Sr₂CuZn₂P₃ [P6₃/mmc] by DFT-r2SCAN => vibrational contribution to the free energy at 50 K 33 meV/atom, vibrational contribution to the free energy at 100 K 29 meV/atom, vibrational contribution to the free energy at 200 K 11 meV/atom, vibrational contribution to the free energy at 298 K -17 meV/atom, vibrational contribution to the free energy at 600 K -148 meV/atom, vibrational contribution to the free energy at 1000 K -380 meV/atom
Ba3Mn2S6 [I4/mmm] by r2SCAN+rVV10 => vibrational contribution to the free energy at 50 K 29 meV/atom, vibrational contribution to the free energy at 100 K 25 meV/atom, vibrational contribution to the free energy at 200 K 5 meV/atom, vibrational contribution to the free energy at 298 K -27 meV/atom, vibrational contribution to the free energy at 600 K -166 meV/atom, vibrational contribution to the free energy at 1000 K -409 meV/atom
KSn(SO4)F [P-1] by DFT-r2SCAN => vibrational contribution to the free energy at 50 K 71 meV/atom, vibrational contribution to the free energy at 100 K 67 meV/atom, vibrational contribution to the free energy at 200 K 52 meV/atom, vibrational contribution to the free energy at 298 K 29 meV/atom, vibrational contribution to the free energy at 600 K -77 meV/atom, vibrational contribution to the free energy at 1000 K -270 meV/atom
CuGeF₆ [P-1] by DFT-r2SCAN => vibrational contribution to the free energy at 50 K 58 meV/atom, vibrational contribution to the free energy at 100 K 57 meV/atom, vibrational contribution to the free energy at 200 K 46 meV/atom, vibrational contribution to the free energy at 298 K 27 meV/atom, vibrational contribution to the free energy at 600 K -68 meV/atom, vibrational contribution to the free energy at 1000 K -251 meV/atom
Hf₅Si₃ [P6₃/mcm] by DFT-r2SCAN => vibrational contribution to the free energy at 50 K 36 meV/atom, vibrational contribution to the free energy at 100 K 32 meV/atom, vibrational contribution to the free energy at 200 K 15 meV/atom, vibrational contribution to the free energy at 298 K -13 meV/atom, vibrational contribution to the free energy at 600 K -140 meV/atom, vibrational contribution to the free energy at 1000 K -367 meV/atom
Ca₂ZrMoO₆ [P2₁/c] by r2SCAN+U => vibrational contribution to the free energy at 50 K 62 meV/atom, vibrational contribution to the free energy at 100 K 60 meV/atom, vibrational contribution to the free energy at 200 K 52 meV/atom, vibrational contribution to the free energy at 298 K 35 meV/atom, vibrational contribution to the free energy at 600 K -53 meV/atom, vibrational contribution to the free energy at 1000 K -226 meV/atom
tri-α-PbO2-type zinc tantalate by DFT-r2SCAN => vibrational contribution to the free energy at 50 K 67 meV/atom, vibrational contribution to the free energy at 100 K 65 meV/atom, vibrational contribution to the free energy at 200 K 56 meV/atom, vibrational contribution to the free energy at 298 K 39 meV/atom, vibrational contribution to the free energy at 600 K -49 meV/atom, vibrational contribution to the free energy at 1000 K -220 meV/atom
Zr₂NiP₂ [P6₃/mmc] by DFT-r2SCAN => vibrational contribution to the free energy at 50 K 45 meV/atom, vibrational contribution to the free energy at 100 K 43 meV/atom, vibrational contribution to the free energy at 200 K 30 meV/atom, vibrational contribution to the free energy at 298 K 9 meV/atom, vibrational contribution to the free energy at 600 K -99 meV/atom, vibrational contribution to the free energy at 1000 K -300 meV/atom